{"compound": "FeNiCu2", "space_group": "I-4m2", "method": "EAM (force field)", "volume [Å³ per atom]": 11.7}
{"compound": "orthorhombic Cd2Zn3S3Se2", "space_group": "Imm2", "method": "MACE-MPA-0+D3(BJ) (machine-learned potential)", "formation energy [eV per atom]": -0.71}
{"compound": "trigonal LiRuF6", "space_group": "P312", "system": "+1% (11-20) biaxial strain", "method": "CHGNet 0.3.0 (machine-learned potential)", "remark": "without LO-TO splitting", "highest zone-center phonon [cm⁻¹]": 592}
{"compound": "rhombohedral In3Ga2P4Sb", "space_group": "R3m", "method": "LDA", "volume [Å³ per atom]": 24.6}